Q: What does r2SCAN ΔSCF on r2SCAN+rVV10 geometries give for an F atom (bonded to Xe, and to Hf of the surface) of intact adsorbed XeF2 on hydroxylated monoclinic HfO2(001), with 7.6 bridging OH per nm² (coverage 0.95 per nm²) (remark: not checked against measurements; at best metastable, as a reacted form is lower)?
A: The F 1s CLS in the initial-state approximation, relative to F bonded to Xe in isolated XeF$_{2}$ molecules is 0.96 eV.